1. amorphous 4:1:1 indium-gallium-zinc oxide, O atom (bonded to 2 In and 1 Ga; to 3 In and 1 Ga without the defect; 3.33 Å from the defect) at an O vacancy holding one H (charge -1; as H on metal; the missing O was bonded to 3 In and 1 Ga; nearest metals In at 1.6 Å, In at 1.7 Å, In at 2.5 Å, In at 3.3 Å and In at 3.4 Å): DFT (r2SCAN) (remark: such values missed their lab check; a learned potential made the glass; it may ionize in a larger cell; metals trap two of the electrons, and in HSE06 such forms are almost never as stable as charge +1) nuclear quadrupole coupling constant C_Q of ¹⁷O -2.90 MHz, ηQ 0.66